Simulation summary

Ge (Fd3̄m, #227), B substituting for Ge at an intrinsic stacking fault (ISF) on (111), charge state 0, with its electron or hole retained, as under heavy doping
functional: PBEsol on rescaled r²SCAN geometries (VASP)
remark: not checked against measurements
segregation energy at the site closest to the fault plane (negative = bound): 0.039 eV
minimum segregation energy among sites near the fault, negative if attractive: -0.010 eV

low-density amorphous InGaZnO₄ (5.24 g/cm³), O atom (bonded to 2 Ga and 1 Zn; 2.94 Å from the defect) at an O vacancy holding one H (charge -1; as H on metal; the missing O was bonded to 2 Ga and 1 Zn; nearest metals Ga at 1.8 Å, Zn at 2.0 Å, Ga at 2.8 Å, Zn at 3.1 Å and Zn at 3.6 Å)
functional: r2SCAN
remark: not checked against measurements; a learned potential made the glass; it may ionize in a larger cell; metals trap two of the electrons, and in HSE06 such forms are almost never as stable as charge +1; without the cell's charged background, about 0.2 eV higher per unit of positive charge; with the core hole its sign may differ
initial-state O 1s core-level binding energy shift relative to the O average in the defect-free film: -0.06 eV
O 1s binding energy shift in the initial-state approximation, relative to the same atom without the defect: -0.05 eV

V_O centre in the near-interface region of the SiO₂/4H-SiC(112̄0) system, 4.7 Å from interface 2 in a-SiO₂, coordinated by 2 Si
functional: TASK
remark: one site in one model; a metastable level in HSE06; not converged with the cell's size; the same calculation in HSE06 missed its lab check
E_t − E_v (+2/+1), 4H-SiC: 1.41 eV

SiH₃(ads) on O-precovered Ru(0001) with an O areal density of 7.9 × 10^14 cm⁻², 1.02 nm² of surface per periodic cell
functional: optB88-vdW//rev-vdW-DF2
remark: the same calculation in rev-vdW-DF2 missed its lab check on clean surfaces
E_f (vs. SiH₄(g), H₂(g)): -1.47 eV
ΔE_ads relative to the clean surface (positive = weaker adsorption): 0.91 eV

amorphous HfO₂ surface bearing 6.7 OH groups per nm², reaction O-H* + MoCl5 → O-MoCl4* + HCl at a full inhibitor layer of 3-hexyne (bound by hexyne + H* → C6H11*; 2.5 per nm²), surface cell area 1.19 nm², p = 10 Pa
functional: transition-state theory on rev-vdW-DF2//r²SCAN+rVV10
remark: not checked against measurements; an unconfirmed saddle; one patch of a glass that a learned potential made; with estimated vibrations
decadic logarithm of the reaction probability per incident molecule at 400 °C: -7.3

Si(100)-(2×1), with one H on each dimer atom, one impact of a neutral 25 eV Ar atom, incident along the normal, on a line that passes 0.35 Å from H 1.4 Å above the top and 0.28 Å from Si at the top, slab at 0 K, at the moment of the greatest force on the projectile
functional: r²SCAN molecular dynamics
remark: one trajectory, not a mean
force F exerted on the projectile: 26.5 eV/Å
projectile distance to the closest silicon atom: 1.61 Å
projectile depth coordinate measured from the host's highest atom (positive into the solid): -1.18 Å
projectile kinetic energy: 7.36 eV

Ru/o-Hf₀.₅Zr₀.₅O₂/Ru stack in short circuit ((111)-oriented Pca2_1 film, (0001)-oriented metal), 6 cation planes thick, ordered alloy, hcp Ru strained to fit the film, abrupt single-domain model, polarization counted from cubic fluorite, with 1 O added for each outermost cation at its top interface, polarized away from the top interface
functional: r²SCAN+rVV10
remark: not checked against measurements; includes any change in the interface's reconstruction
excess-oxygen formation energy at the initially stoichiometric interface (uncorrected, chemical potential set by O₂ at 0 K): -2.31 eV per O added

F-decorated bcc Mo(110)/fcc Cu(111) interface (7.8 F atoms per nm²), from bottom to top, interface supercell of 11:14 surface cells, strain no more than 1.7%, close-packed rows 4° off those of the crystal before
functional: r²SCAN + Landauer transport
remark: this method missed its lab check on sharp joins of pure metals; an idealized interface
ASR (area-specific resistance): 1.97 fΩ m²
average electron reflection coefficient, incident from the bottom Mo: 69.5 %
average reflection probability R for electrons incident from the upper Cu side: 68.5 %
ballistic Landauer conductance per unit area: 0.3511 ×10¹⁵ S/m²

the reaction SiC* → C* + Si* on Al-terminated RuAl(100)
functional: harmonic transition-state theory on r²SCAN+rVV10//rev-vdW-DF2
remark: the same calculation in rev-vdW-DF2 missed its lab check on barriers
log₁₀ of the forward rate constant k_f (s⁻¹) at 200 °C: 1.2
log₁₀ of the forward rate constant k_f (s⁻¹) at 300 °C: 3.3
log₁₀ of the forward rate constant k_f (s⁻¹) at 400 °C: 4.7
log10 of the site-normalized backward rate constant in s⁻¹ at unit coverages, 300 °C: 7.7

Dy-substituted polar orthorhombic Hf₀.₅Zr₀.₅O₂ with Dy on 18.8% of cation sites and 4.69% of the O sites vacant to compensate it, zero stress, one Hf₁₃Zr₁₃Dy₆O₆₁ special quasirandom structure (SQS)
functional: HSE06
remark: not checked against measurements; the polar phase is strongly distorted; a more distorted form of the stress-free polar phase is lower
ε_∞ (mean): 4.36

P42/mnm SnO₂ containing 5.7×10²⁰ Ce atoms/cm³ in place of 2.08% of the Sn atoms, periodic charge-neutral doping, pristine r2SCAN lattice constants, SOC not included
functional: TASK on r²SCAN geometries
remark: not checked against measurements
host-core-aligned shift of the valence band maximum (VBM) with doping: -0.006 eV
valence-band-edge spectral weight after doping: 99 %
fraction of the valence band edge state on cerium: 0.0 %
doping-induced conduction band edge shift (aligned at the host cores): 0.122 eV
spectral weight P_Km(k) of the conduction band edge state: 95 %
Ce character of the CBM: 0.1 %

amorphous Al₂O₃ surface bearing 7.2 OH groups per nm², HCOOH adsorbed, cell footprint 1.11 nm²
functional: rev-vdW-DF2//r²SCAN+rVV10
remark: not checked against measurements; includes a surface proton's move; one patch of a glass that a learned potential made; the slab has a lower form
non-dissociative adsorption energy (negative if bound): -1.15 eV